TmYO2BrCl (P3m1) by r²SCAN+D4 → cell volume per atom 19.7 A^3/atom
Ca2RuPdH6 (Fm-3m) by r²SCAN → cell volume per atom 9.9 A^3/atom